Compound, Functional, d(W-Br) for the reacting bond of reactant 1 [angstrom], Mayer bond order in reactant 1 of the W–Br bond involved in the reaction, net charge on the W atom in reactant 1 by Hirshfeld partitioning [e], Length of the hydrogen–nitrogen bond that reacts in the second reactant [angstrom], MBO(H–N) for the reacting bond in the second reactant
protolytic ligand substitution of WBr5(g) with HN(CH3)2(g) that produces W(N(CH3)2)Br4(g) and releases HBr(g), ωB97X-D3(BJ), 2.39, 1.20, 0.39, 1.01, 0.98